Calculations on substitutional P on the Se site (PSe) (3-fold site) in As<sub>5</sub>SbSe<sub>2</sub>Te<sub>7</sub> in P3m1 (substitution level 1/6) with PBEsol yield a computed gap between filled and empty levels of 0.000 eV.

Calculations on substitutional S on the Sb site (SSb) in chalcopyrite-type zinc tin antimonide (substitution level 1/16) with PBEsol yield a computed gap between filled and empty levels of 0.000 eV.

Calculations on substitutional Fe on the Ga site (FeGa) (site 1 of 2) in Ga<sub>2</sub>AlAs<sub>3</sub> in P3m1 (substitution level 1/8) with r2SCAN yield a computed gap between filled and empty levels of 0.101 eV.

With rSCAN, we obtain for substitutional I on the S site (IS) (site 2 of 4) in HgZnS<sub>2</sub> in P2 (with 16.7% iodine) a computed gap between filled and empty levels of 0.000 eV.

With PBEsol, we obtain for a neutral Ge vacancy (VGe) (site 5 of 5) in Ge<sub>5</sub>Si in P6<sub>3</sub>mc (48-atom host supercell) a computed gap between filled and empty levels of 0.000 eV.

With PBE, we obtain for a neutral As vacancy (VAs) (site 4 of 6) in GaAlAs<sub>2</sub> in P3m1 (48-atom host supercell) (remark: doubtful: the moment doesn't fit the electron count, so bands are partly filled on this k-mesh) a computed gap between filled and empty levels of 0.000 eV.

Calculations on YSc2Al2N5 in R3m with LDA yield a computed gap between filled and empty levels of 0.144 eV.

Calculations on a neutral In vacancy (VIn) (next to 4 Sb) in InAlSbAs in P3m1 (36-atom host supercell) with LDA yield a computed gap between filled and empty levels of 0.000 eV.

With PBEsol, we obtain for Ge substituting for Sb (site 2 of 4) in In2Ga3AlSb6 in Pmm2 (1 in 12) a computed gap between filled and empty levels of 0.000 eV.

Calculations on a neutral Ge vacancy (VGe) (site 4 of 5) in Ge<sub>5</sub>Si<sub>3</sub> in P3m1 (32-atom host supercell) with GFN1-xTB (tight binding) yield a computed gap between filled and empty levels of 0.000 eV.

With LAK, we obtain for substitutional Bi on the Ge site (BiGe) in magnesium germanium nitride in P3m1 (at a (0001) biaxial strain of -0.5% (ordered structure's axes), site fraction 1/9) a computed gap between filled and empty levels of 0.140 eV.

With PBEsol, we obtain for a neutral Zn self-interstitial (Zn<sub>i</sub>) in Mg<sub>3</sub>ZnS<sub>4</sub> in Pm-3m (32-atom host supercell) a computed gap between filled and empty levels of 0.049 eV.

With PBE, we obtain for a neutral As vacancy (site 3 of 3) in Ga2Al2As3Sb in R3m (32-atom cell) a computed gap between filled and empty levels of 0.000 eV.

With LDA (VWN), we obtain for substitutional Sb on the Se site (SbSe) (next to 3 Hf) in HfSnS<sub>2</sub>Se<sub>2</sub> in P3m1 (with 25% antimony) a computed gap between filled and empty levels of 0.000 eV.

With LDA, we obtain for the point defect Te_Cl (next to 3 Mo) in Cl₂MoP₂W in P3m1 (on 1 of 8 sublattice sites) a computed gap between filled and empty levels of 0.000 eV.

Calculations on P substituting for Se in MoSeTe in P-6m2 (1 in 8) with revPBE yield a computed gap between filled and empty levels of 0.000 eV.

Calculations on substitutional S on the Se site (SSe) (site 1 of 3) in Sb<sub>2</sub>TeSe in P3m1 (substitution level 1/12) with PBE+D3(BJ) yield a computed gap between filled and empty levels of 0.133 eV.

Calculations on substitutional O on the N site (ON) (next to 3 Al and 3 Y) in Y<sub>2</sub>ScAlN<sub>4</sub> in R-3m (substitution level 1/16) with LDA yield a computed gap between filled and empty levels of 0.000 eV.

Calculations on a neutral Li vacancy (VLi) (site 1 of 2) in Li<sub>2</sub>TaNbS<sub>6</sub> in R3 (30-atom host supercell) with HSEsol yield a computed gap between filled and empty levels of 0.000 eV.

In the lab, Mg3Sb2 (P-3m1) shows a band gap of 0.82 eV (0 K). With PBEsol, we obtain for α-trimagnesium diantimonide a computed gap between filled and empty levels of 0.180 eV and a computed widest gap near the Fermi level of 0.205 eV.

With r²SCAN+D3(BJ), we obtain for TiSnS<sub>3</sub>Se in P3m1 a computed gap between filled and empty levels of 0.118 eV.

Calculations on a neutral Ga vacancy (VGa) in InGaN<sub>2</sub> in R3m (28-atom host supercell) with r²SCAN+D3(BJ) yield a computed gap between filled and empty levels of 0.391 eV.

Calculations on substitutional I on the Se site (ISe) (site 1 of 3) in a sheet of antimony(III) selenide (with 5.56% iodine) with HSE06 yield a computed gap between filled and empty levels of 0.917 eV, a net spin moment of the cell of 1 μB and a largest spin moment on one atom of 0.340 μB.

Calculations on substitutional Bi on the S site (BiS) (site 2 of 2) in Mo<sub>2</sub>S<sub>2</sub>SeTe in P3m1 (substitution level 1/8) with PBE yield a computed gap between filled and empty levels of 0.000 eV.